Simulation summary

When the (001) surface of rock-salt MgSe in Fm-3m (13.6 Å film) is calculated with HSE06@PBE, the ionization potential is 5.85 eV.
When a (100)-oriented orthorhombic Cd₂Hg₃Se₂Te₃ surface in #44 (4.5-Å-thick slab) is calculated with DFT-PBEsol, the ionization potential is 5.14 eV.
When a (010)-oriented monoclinic GeSi₂N₄ surface in #11 (6.0-Å-thick slab) is calculated with HSE06@PBE, the ionization potential is 7.05 eV.
When the (111) surface of diamond-cubic Ge in Fd-3m (19.7 Å film, hydrogen-capped) is calculated with PBE+D3, the ionization potential is 4.35 eV.
We ran PBE+D3(BJ) on a sheet of orthorhombic WMoSe₄ in #51 (2 monolayers) and found that its ionization potential is 5.00 eV.
When a (112̄0)-oriented rhombohedral GaAl₃Sb₄ surface in #160 (4.4-Å-thick slab) is calculated with DFT-PBEsol, the ionization potential is 5.07 eV.
When the (110) surface of rock-salt CaS in Fm-3m (10.0 Å film) is calculated with HSE03, the ionization potential is 4.77 eV.
When a (112̄0)-oriented trigonal Ga₂AlP₂As surface in #156 (3.9-Å-thick slab) is calculated with DFT-PBEsol, the ionization potential is 5.61 eV.
We ran DFT-PBEsol on the (11-20) surface of In2NP in P3m1 (3.8 Å film) and found that its ionization potential is 5.38 eV.
When the (010) surface of Li4Cl3Br in C2/m (9.1 Å film) is calculated with DFT-r2SCAN, the ionization potential is 6.71 eV.
We ran HSEsol on a (112̄0)-oriented trigonal TiSiC₂ surface in #156 (4.9-Å-thick slab) and found that its ionization potential is 4.69 eV.
We ran DFT-HSE06 on a (010)-oriented monoclinic GeSiN₂O surface in #8 (6.0-Å-thick slab) and found that its ionization potential is 7.49 eV.
When a (0001)-oriented trigonal tin(IV) oxide surface in #152 (12.8-Å-thick slab) is calculated with HSE06@PBE, the ionization potential is 8.79 eV. Experiment gives SnO2 (P42/mnm) an ionisation energy of 8.6 eV.
When a sheet of rhombohedral Zn₃CdCl₈ in #166 (2 monolayers) is calculated with rev-vdW-DF2, the ionization potential is 7.96 eV.
When the (11-20) surface of K2PtC2 in P-3m1 (7.6 Å film) is calculated with HSE06@PBE, the ionization potential is 3.39 eV.
When a (100)-oriented tetragonal CuBiOTe surface in #129 (8.0-Å-thick slab) is calculated with DFT-PBEsol, the ionization potential is 3.81 eV.
We ran rev-vdW-DF2 on a sheet of Sn2Ge2SeTe3 in Pm (1 layer) (remark: doubtful) and found that its ionization potential is 4.08 eV.
When a sheet of Bi2OS2 is calculated with DFT-PBEsol, the ionization potential is 4.98 eV.
When a sheet of Ge₃S₅Se is calculated with DFT-PBE (remark: doubtful), the ionization potential is 6.36 eV.
When the (11-20) surface of AlInO3 in R3c (10.3 Å film) is calculated with HSE06@PBE, the ionization potential is 7.79 eV.
We ran WC on a sheet of ZnGeCl6 and found that its ionization potential is 7.50 eV.
When a sheet of r-BN in R3m (1 layer) is calculated with DFT-r2SCAN, the ionization potential is 6.06 eV.
We ran DFT-r2SCAN on a (112̄0)-oriented trigonal Al₂PSb surface in #156 (6.1-Å-thick slab) and found that its ionization potential is 5.34 eV.
When a (110)-oriented rutile germanium(IV) oxide surface in #136 (15.9-Å-thick slab) is calculated with DFT-PBEsol, the ionization potential is 7.76 eV.
We ran DFT-PBEsol on the (11-20) surface of PdPtF6 in R-3 (7.9 Å film) and found that its ionization potential is 7.81 eV.
We ran HSE06@PBE on a (001)-oriented monoclinic hafnium(IV) oxide surface (10.3-Å-thick slab) and found that its ionization potential is 8.31 eV.
When a (010)-oriented monoclinic Ga₃AlN₃P surface in #8 (6.7-Å-thick slab) is calculated with DFT-r2SCAN, the ionization potential is 5.55 eV.
We ran HSE06@PBE on a sheet of Bi4S3Se3 in C2/m (1 layer) and found that its ionization potential is 6.40 eV.
We ran DFT-PBE on a (010)-oriented baddeleyite-type TaNO surface (10.1-Å-thick slab) and found that its ionization potential is 3.26 eV.
We ran DFT-PBE on a sheet of hafnium(IV) selenide and found that its ionization potential is 5.57 eV.
We ran PBE0@PBE on a (110)-oriented burnt lime surface (3.4-Å-thick slab) and found that its ionization potential is 5.44 eV.
When the (11-20) surface of La2O2Se in P-3m1 (4.0 Å film) is calculated with DFT-PBEsol, the ionization potential is 4.52 eV.